Calculated properties

According to GGA-PBE, the (001) surface of Fe2CoNi (space group Cmcm) (8.2 Å film) has a work function of 4.74 eV.
According to GGA-PBE, the copper(II) oxide (101) surface (space group #131) (d$_{slab}$ = 5.1 Å) has a work function of 5.62 eV. As measured, CuO (tenorite, C2/c) has a work function of 5.3 eV.
At the r²SCAN level, a (112̄0)-oriented IrNiPd₂Si₂ surface (space group P3m1, #156) (4.0 Å film) shows a work function of 4.80 eV.
At the GGA-PBEsol level, the CoGePtSi (100) surface (space group #4) (d$_{slab}$ = 9.6 Å) shows a work function of 4.71 eV.
At the r²SCAN level, the ordered Ta$_{0.5}$Nb$_{0.5}$N (100) surface (space group #44) (d$_{slab}$ = 4.4 Å) shows a work function of 4.09 eV.
According to r²SCAN, the monoclinic cobalt diantimonide (001) surface (space group #14) (d$_{slab}$ = 11.5 Å) has a work function of 4.53 eV.
According to LDA, the Pt2Mo-type Ni$_{2}$V (001) surface (space group #71) (d$_{slab}$ = 11.3 Å) has a work function of 4.88 eV.
According to LDA, the body-centered cubic niobium metal (111) surface (d$_{slab}$ = 5.6 Å) has a work function of 3.92 eV. In the lab, it shows a work function of 4.37 eV (single crystal, (111) face, recommended from several methods).
According to GGA-PBEsol, the CoGeIrSi (100) surface (space group #4) (d$_{slab}$ = 9.4 Å) has a work function of 4.68 eV.
At the GGA-PBEsol level, the elemental silver (11$\bar{2}$0) surface (space group #166) (d$_{slab}$ = 7.1 Å) shows a work function of 4.33 eV. As measured, Ag (Fm-3m) has a work function of 4.64 eV.
According to GGA-PBEsol, the AsGa$_{2}$InSb$_{2}$ (100) surface (space group #119) (d$_{slab}$ = 8.3 Å) has a work function of 4.43 eV.
According to HSE, the GeSiW (0001) surface (space group #153) (d$_{slab}$ = 6.7 Å) (remark: doubtful) has a work function of 4.50 eV.
According to GGA-PBE, the titanium diantimonide (101) surface (space group #140) (d$_{slab}$ = 11.0 Å) has a work function of 4.23 eV.
At the GGA-PBE level, the ordered Mg$_{0.6}$Zn$_{0.4}$O (100) surface (space group #12) (d$_{slab}$ = 4.4 Å) shows a work function of 5.11 eV.
According to GGA-PBEsol, the (110) surface of ZnSnSb2 (space group I-42d) (6.7 Å film) has a work function of 4.73 eV.
According to LDA, the (100) surface of FeB-type TiSi (space group Pnma) (9.6 Å film) has a work function of 3.24 eV.